DFT results

Formula, Symmetry, System, Functional, Result
Ba(NH₃)(BH₄)₂, Pnma, "(100) facet, terminated by 2 H (out of H₂B), with B (out of H₂B) and H beneath", r2SCAN meta-GGA, unoccupied surface-state position below the conduction band edge 0.20 eV; directionally averaged tensile surface stress 0.1 N/m
HfZrO₄, Pc, "N diffusing interstitially, ordered ferroelectric, q=-3", r2SCAN meta-GGA, migration energy along [1 0 0] 1.26 eV; upper bound on the migration barrier in the (0 1 0) plane 1.32 eV; activation barrier for 3D migration (upper bound) 2.05 eV
CoNi7Si8, P-1, "neutral Si vacancy, site 2i at 0.32 0.24 0.88, Si-rich", r2SCAN meta-GGA, formation energy of the unrelaxed defect 2.19 eV; change in total magnetic moment 0.0 μ_B
SrMg2Sb2, P-3m1, "Mg on Sr's site, in the growth that favours it most", r²SCAN+rVV10 with HSE06 band edges, formation energy in the 0 charge state with the Fermi level at the valence band maximum 0.41 eV